According to PBEsol+DMFT, MnB4 [Immm] (+0.5% biaxial strain in the (001) plane) has a largest lasting moment of a d shell in the paramagnet of 0.442 μB, a largest instantaneous moment of a d shell of 1.800 μB and a mass enhancement of the quasiparticles of 1.958.
At the PBEsol+DMFT level, cubic CrIr₃ [Pm3̄m, No. 221] (-0.75% axial strain in the [111] direction) shows a largest lasting moment of a d shell in the paramagnet of 1.086 μB, a largest instantaneous moment of a d shell of 2.298 μB and a mass enhancement of the quasiparticles of 1.784.
At the PBEsol+DMFT level, CoPt2Cu2Al [Fmm2] shows a largest lasting moment of a d shell in the paramagnet of 0.872 μB, a largest instantaneous moment of a d shell of 1.590 μB and a mass enhancement of the quasiparticles of 1.808.
At the PBEsol+DMFT level, rhombohedral AuCuBr₆ [R3̄, No. 148] shows a largest lasting moment of a d shell in the paramagnet of 0.003 μB and a largest instantaneous moment of a d shell of 0.239 μB.
According to PBEsol+DMFT, trigonal CoCu₂ [P3̄m1, No. 164] (+3% biaxial strain parallel to (0001), zero out-of-plane strain) has a largest lasting moment of a d shell in the paramagnet of 1.034 μB, a largest instantaneous moment of a d shell of 1.674 μB and a mass enhancement of the quasiparticles of 2.903.
According to PBEsol+DMFT, tetragonal ScNbMnFe [P4₂/mmc, No. 131] has a largest lasting moment of a d shell in the paramagnet of 0.652 μB, a largest instantaneous moment of a d shell of 1.971 μB and a mass enhancement of the quasiparticles of 1.531.
According to PBEsol+DMFT, orthorhombic SrFeN₂ [Cmce, No. 64] has a largest lasting moment of a d shell in the paramagnet of 0.650 μB, a largest instantaneous moment of a d shell of 1.974 μB and a mass enhancement of the quasiparticles of 1.614.
According to PBEsol+DMFT, tetragonal Fe₃Co₄ [I4/mmm, No. 139] has a largest lasting moment of a d shell in the paramagnet of 2.271 μB and a largest instantaneous moment of a d shell of 2.589 μB.
According to PBEsol+DMFT, orthorhombic CoAg₂Ni₆Cu₆ [Fmm2, No. 42] (at 4 gigapascals) has a largest lasting moment of a d shell in the paramagnet of 1.512 μB, a largest instantaneous moment of a d shell of 1.797 μB and a mass enhancement of the quasiparticles of 3.570.
According to PBEsol+DMFT, hexagonal CrMoP₂ [P6̄m2, No. 187] (P6̄m2 ordering, 6% unlike pairs) has a largest lasting moment of a d shell in the paramagnet of 0.373 μB, a largest instantaneous moment of a d shell of 1.970 μB and a mass enhancement of the quasiparticles of 1.302.
According to PBEsol+DMFT, ZrWCoSi2 [I-4m2] has a largest lasting moment of a d shell in the paramagnet of 0.559 μB, a largest instantaneous moment of a d shell of 1.502 μB and a mass enhancement of the quasiparticles of 1.482.
At the PBEsol+DMFT level, monoclinic ZrVS₃Se [Pm, No. 6] (+0.75% axial strain in the [010] direction) shows a largest lasting moment of a d shell in the paramagnet of 1.025 μB, a largest instantaneous moment of a d shell of 1.950 μB and a mass enhancement of the quasiparticles of 1.863.
According to PBEsol+DMFT, PbSr2RhO5 [Immm] has a largest lasting moment of a d shell in the paramagnet of 0.371 μB, a largest instantaneous moment of a d shell of 1.358 μB and a mass enhancement of the quasiparticles of 1.394.
At the PBEsol+DMFT level, orthorhombic Pd₆CoAl₂ [Fmmm, No. 69] (under biaxial strain of +1% in the (001) plane) shows a largest lasting moment of a d shell in the paramagnet of 1.852 μB and a largest instantaneous moment of a d shell of 1.960 μB.
According to PBEsol+DMFT, tetragonal ScNbCoZn [P4mm, No. 99] has a largest lasting moment of a d shell in the paramagnet of 0.450 μB, a largest instantaneous moment of a d shell of 1.786 μB and a mass enhancement of the quasiparticles of 1.467.
At the PBEsol+DMFT level, trigonal Rh₃NiGa₂ [P3̄m1, No. 164] shows a largest lasting moment of a d shell in the paramagnet of 0.576 μB, a largest instantaneous moment of a d shell of 1.190 μB and a mass enhancement of the quasiparticles of 1.828.